AgCuMg3Y3Zn (space group P3), aluminum at the zinc position, 1 in 6 | r²SCAN | cell length a: 7.546 angstrom | lattice constant c: 4.122 angstrom | doped-site bond distance d_avg, averaged over the 9 nearest neighbours: 3.040 angstrom | volume change per atom: 0.292 %
AgBaLaS3 (space group Cmcm), bismuth at the sulfur position (5-fold site), 1 in 18 | GGA-PBEsol | ΔE_sub: 3.17 eV
(11-20)-oriented Bi2HfP2Ti3 surface (space group P3m1), 3.7 Å film | r2SCAN+D3(BJ)+SOC (remark: doubtful: it includes the strain energy of another functional's geometry) | surface energy γ: 1.25 J/m²
Ca3CoMnO6 (space group R-3c) | BEEF-vdW | highest spin moment of any atom: 2.604 μB
zirconia (ZrO2) (space group Pca2_1) | WC | theoretical widest band gap in the vicinity of the Fermi level: 3.654 eV | theoretical HOMO-LUMO gap: 3.654 eV [measured: ZrO2 (phase not stated): band gap 5.8 eV (gate oxide)]
InGa5As3Sb3 (space group Pmm2), neutral As-on-Sb antisite (site 1 of 3), 24-atom cell | r²SCAN | mean outward relaxation of the nearest neighbours around the defect: -0.128 angstrom | maximum host-atom displacement: 0.142 angstrom
AsLa3Mg6P8Zn3 (space group P321), far pair | r²SCAN (remark: doubtful: the cell, or its vacuum, may be too small for this result) | energy of the pair relative to the two isolated defects: -0.005 eV
CaMgTi2O6 (space group R3), Ag substituting for Mg, 1 in 4 | r²SCAN | cell length a: 5.200 angstrom | lattice constant c: 14.49 angstrom | doped-site bond distance d_avg, averaged over the 6 nearest neighbours: 2.255 angstrom | volume change per atom: 2.154 %
TiPt8 (space group I4/mmm) | rev-vdW-DF2 | average DOS within approximately ±0.4 eV of the Fermi level: 0.839 states/eV per atom
lanthanum chromite (LaCrO3) (space group R-3c) | HSE (remark: not the ground state) | net spin moment: 0.60 μ_B/atom
hafnium triselenide (HfSe3) (space group P2_1/m), chromium at the hafnium position, 1 in 8 | GGA-PBEsol | net spin magnetization integrated over the cell: 2 μB | highest spin moment of any atom: 2.856 μB
AsGa6P2Sb3 (space group P1), neutral gallium self-interstitial, 24-atom cell, from the pure elements | r2SCAN+SOC (remark: doubtful: it includes the strain energy of another functional's geometry) | ΔEf: 2.07 eV
(010)-oriented AgBaBiTe3 surface (space group P2_1/m), 9.0 Å film | DFT-LDA (remark: doubtful: it includes the strain energy of another functional's geometry) | surface energy γ: 0.47 J/m²
InGaBAs3 (space group P1) | r²SCAN | cell length a: 3.869 angstrom | unit-cell parameter b: 6.855 angstrom | lattice constant c: 10.27 angstrom
(100)-oriented BiIn2Sr surface (space group Pmmn), 4.9 Å film | GGA-PBEsol | surface energy γ: 0.45 J/m²
niobium monosulfide (NbS) (space group P3m1), lead at the niobium position, 1 in 18 | HSE | ΔE_sub: 4.26 eV